First-principles data

formula & space group & case & method & remark & result & measured \\
\hline
FrTl3I4 & Cmmm, orthorhombic & - & HISS & - & theoretical widest gap near the Fermi level 3.397 eV; theoretical gap between filled and empty levels 3.397 eV & - \\
Ca2ZnNAs & P21/m & (010) surface, 7.6 Å film & HSE06 & - & electron affinity 2.47 eV & - \\
Ga3Al3AsSb5 & P3m1, trigonal & neutral gallium-on-antimony antisite defect (site 1 of 5), supercell of 36 atoms & r2SCAN & doubtful: the moment doesn't fit the electron count, so bands are partly filled on this k-mesh & net spin moment of the cell 0.875 μB; largest spin moment on one atom 0.100 μB & - \\
WNi3Zn2 & P4/mmm, tetragonal & (110) facet, film thickness 11.3 Å & r2SCAN & - & theoretical band gap 0.00 eV & - \\
Bi2Se3 & R-3c, rhombohedral & neutral selenium interstitial, 30-atom host supercell, Se-rich regime & PBEsol & - & formation energy 0.52 eV & - \\
In3Ga4P4As3 & R3m, rhombohedral & neutral indium-on-arsenic antisite defect (next to 1 Ga and 3 In), relative to the pure elements, supercell of 42 atoms & GAM & doubtful: it includes the strain energy of another functional's geometry & formation energy 2.72 eV & - \\
Si4CGe3 & Pmm2, orthorhombic & - & r²SCAN+SOC & - & density of states within about 0.4 eV of the Fermi level 0.062 states/eV per atom & - \\
Hf2VZn & P4/mmm, tetragonal & (110) facet, film thickness 11.6 Å & PBEsol+DMFT & - & largest lasting moment of a d shell in the paramagnet 1.131 μB; largest instantaneous moment of a d shell 2.226 μB; mass enhancement of the quasiparticles 1.478 & - \\
orthorhombic AgInSe2 & - & (010) facet, film thickness 12.8 Å & HSEsol & - & ionization potential 6.16 eV & - \\
Ba2Pt8As & Cm, monoclinic & lanthanum-on-barium substitution, sublattice concentration 1/6 & r2SCAN & - & density of states within about 0.4 eV of the Fermi level 0.466 states/eV per atom & - \\
ordered Sn0.5Si0.1Ge0.4 & Cm, monoclinic & - & r2SCAN & - & volume 28.4 Å³ per atom & - \\
cotunnite-type MnF2 & Pnma, orthorhombic & - & BLYP & not the ground state & theoretical widest gap near the Fermi level 2.528 eV; theoretical gap between filled and empty levels 2.528 eV & MnF2 (rutile, P42/mnm): band gap = 9.0 eV \\
CsAsH2 & Cm, monoclinic & - & SCAN+rVV10 & - & theoretical smallest direct gap 2.167 eV & - \\
Heusler ScCu2Ga & Fm-3m & (110) surface, 6.5 Å film & HISS & doubtful: it includes the strain energy of another functional's geometry & surface energy 1.51 J/m² & - \\
CdZn3O4 & Pm & neutral Zn vacancy (site 2 of 6), 32-atom cell & PBEsol & doubtful: the moment doesn't fit the electron count, so bands are partly filled on this k-mesh & net spin moment of the cell 1.44 μB; largest spin moment on one atom 0.301 μB & - \\
SbTeCl & P3m1, trigonal & neutral tellurium-on-chlorine antisite defect, supercell of 27 atoms & r²SCAN+D4 & - & net spin moment of the cell 0.993 μB; largest spin moment on one atom 0.240 μB & - \\
SrCaMnO4 & I4mm, tetragonal & neutral calcium-on-manganese antisite defect, relative to the pure elements, supercell of 28 atoms & TM & doubtful: it includes the strain energy of another functional's geometry & formation energy 3.78 eV & - \\
TaW2MoS8 & Cm, monoclinic & selenium-on-sulfur substitution (site 1 of 8), sublattice concentration 1/32 & MGGAC & - & density of states within about 0.4 eV of the Fermi level 0.226 states/eV per atom & - \\
ordered Hg0.5Zn0.5S & - & (11-20) film, around 8 Å in thickness, indices relative to the ordered structure's axes, outermost S exchanged for Se & MS-B86bl & - & ionization potential 5.66 eV & - \\
Al7P5As2 & R3m, rhombohedral & neutral arsenic-site vacancy (site 2 of 2), supercell of 56 atoms & HSE06 & doubtful & theoretical widest gap near the Fermi level 0.839 eV; net spin moment of the cell 0.500 μB; largest spin moment on one atom 0.055 μB & - \\
CuGaSi2O6 & R3 & neutral Ga-on-Cu antisite, 40-atom cell & HSE06 & doubtful & theoretical widest gap near the Fermi level 1.394 eV & - \\
YAgSnPbS4 & P2/m, monoclinic & - & PBEsol & - & elastic Debye temperature 250.5 K & - \\
HfMoSb4 & Cm & - & PBEsol & - & formation energy -0.26 eV per atom & - \\
ZrPt4Pd & Cmcm, orthorhombic & - & PBEsol & - & formation energy -0.72 eV per atom & - \\
L12 VCo3 & - & gold-on-vanadium substitution, sublattice concentration 1/8 & r2SCAN & - & lattice constant a 3.497 Å; mean distance from the doped site to its 12 nearest neighbours 2.534 Å; change in volume per atom 1.800 % & - \\
Fr5HF4 & I4/m & (001) surface, 6.1 Å film & PBEsol & - & surface energy 0.10 J/m² & - \\
Li2NiO2 & - & (0001) film, ~10 Å thick, outermost Li replaced by Na & r2SCAN & - & density of states within about 0.2 eV of the Fermi level 0.373 states/eV per atom; spin polarisation near the Fermi level 67.50 %; largest spin moment on one atom 1.559 μB & - \\
CoPtNiAl & R3m, rhombohedral & (11-20) facet, film thickness 6.7 Å & r2SCAN & doubtful: it includes the strain energy of another functional's geometry & surface energy 1.65 J/m² & - \\
CaIr2Zn4 & I4/mmm, tetragonal & - & r2SCAN & - & density of states within about 0.4 eV of the Fermi level 0.511 states/eV per atom & - \\
YRhZn4 & F-43m, cubic & neutral rhodium-site vacancy, relative to the pure elements, supercell of 24 atoms & HSE06 & doubtful: it includes the strain energy of another functional's geometry & formation energy 3.71 eV & - \\
Sc2Ti2CBi2 & I4/mmm, tetragonal & (001) facet, film thickness 7.4 Å & r2SCAN & - & mean distance to the nearest neighbour 2.405 Å; distance between the film's outermost nuclei 4.563 Å; shortest distance between two atoms 2.136 Å & - \\
YWC2 & Pnma, orthorhombic & - & PBEsol & - & volume 12.7 Å³ per atom & - \\